Calculated properties

With r²SCAN, we obtain for MgCd2Se3 [Imm2] a ΔE_f of -1.0 eV atom⁻¹.
With r2SCAN+rVV10, we obtain for RbNaPbO₃ [Cmcm, No. 63] a ΔE_f of -1.4 eV atom⁻¹.
With r²SCAN, we obtain for Fe₅Ge₂ [R3̄m, No. 166] a ΔE_f of 0.0 eV atom⁻¹.
With r²SCAN, we obtain for Fe₄Ti₂O₉ [P1, No. 1] a ΔE_f of -2.3 eV atom⁻¹.
Calculations on BaCoF₄ [Cmc2₁, No. 36] with r²SCAN yield a ΔE_f of -3.2 eV atom⁻¹.
With HSE06, we obtain for CaSi₇N₁₀ [Pc, No. 7] a ΔE_f of -1.2 eV atom⁻¹.
Calculations on BaPt₂As₂ [I4/mmm, No. 139] with r²SCAN yield a ΔE_f of -0.9 eV atom⁻¹.
Calculations on ScMnRh2 [P4/mmm] with r²SCAN yield a ΔE_f of -0.8 eV atom⁻¹.